Simulation summary

According to PBEsol+D3, rhombohedral MgAl<sub>2</sub>Te<sub>4</sub> in R-3m has a bulk modulus B<sub>0</sub> of 32 GPa. At the r2SCAN level, triclinic In<sub>2</sub>AlGaS<sub>4</sub> in P1 shows a bulk modulus B<sub>0</sub> of 35 GPa. At the PBEsol level, tetragonal AlGa<sub>2</sub>PSb<sub>2</sub> in I-4m2 shows a bulk modulus B<sub>0</sub> of 60 GPa. According to Stillinger-Weber (force field), monoclinic HgZn<sub>3</sub>S<sub>2</sub>Se<sub>2</sub> in Pm has a bulk modulus B<sub>0</sub> of 75 GPa. According to PBEsol, Hf2Zr2CN3 in P-3m1 has a bulk modulus B<sub>0</sub> of 260 GPa. According to SevenNet-l3i5 (machine-learned potential), tetragonal LaTiRh<sub>2</sub>Zn in I-4m2 has a bulk modulus B<sub>0</sub> of 126 GPa. According to r2SCAN, orthorhombic Sc<sub>3</sub>Y<sub>2</sub>N<sub>5</sub> in Immm has a bulk modulus B<sub>0</sub> of 191 GPa. According to PBEsol, trigonal VTa<sub>4</sub>NbC<sub>6</sub> in P-3m1 has a bulk modulus B<sub>0</sub> of 333 GPa. At the Stillinger-Weber (force field) level, rhombohedral Cd<sub>4</sub>HgSTe<sub>4</sub> in R3m shows a bulk modulus B<sub>0</sub> of 46 GPa. At the HSE06 level, trigonal RbMgInBr<sub>6</sub> in P312 shows a bulk modulus B<sub>0</sub> of 14 GPa. At the LDA level, tetragonal MgZn<sub>4</sub>Se<sub>5</sub> in I-4 shows a bulk modulus B<sub>0</sub> of 72 GPa. At the EAM (force field) level, TiTa2W3 in P4/mmm shows a bulk modulus B<sub>0</sub> of 227 GPa. According to MACE-MPA-0 (machine-learned potential), triclinic CuAgCdSiSe<sub>2</sub>Te<sub>2</sub> in P1 has a bulk modulus B<sub>0</sub> of 44 GPa. According to PBEsol, tetragonal AuPd<sub>2</sub>In in P4/mmm has a bulk modulus B<sub>0</sub> of 168 GPa. According to PBEsol, tetragonal Ta<sub>8</sub>Ag in I4/mmm has a bulk modulus B<sub>0</sub> of 201 GPa. At the PBEsol level, tetragonal Hf<sub>4</sub>ZnCu in P4/mmm shows a bulk modulus B<sub>0</sub> of 124 GPa. At the PBEsol level, tetragonal TaPtNi<sub>2</sub> in I4/mmm shows a bulk modulus B<sub>0</sub> of 259 GPa. According to MACE-MPA-0 (machine-learned potential), cubic La<sub>2</sub>Rh<sub>6</sub>BC in Fm-3m has a bulk modulus B<sub>0</sub> of 163 GPa. According to PBEsol, PdInSn in Ima2 has a bulk modulus B<sub>0</sub> of 101 GPa. At the PET-OMat-S (machine-learned potential) level, Mg3BiI3 in Pm shows a bulk modulus B<sub>0</sub> of 11 GPa. At the PBEsol level, tetragonal NiAlCu<sub>2</sub> in I-4m2 shows a bulk modulus B<sub>0</sub> of 170 GPa. According to MACE-MPA-0 (machine-learned potential), orthorhombic CsNa<sub>2</sub>Bi in Pmmn has a bulk modulus B<sub>0</sub> of 11 GPa. At the PBEsol level, monoclinic TaRh in P2/m shows a bulk modulus B<sub>0</sub> of 257 GPa. At the HSE06+D3(BJ) level, trigonal WReS<sub>3</sub>Te in P3m1 shows a bulk modulus B<sub>0</sub> of 78 GPa.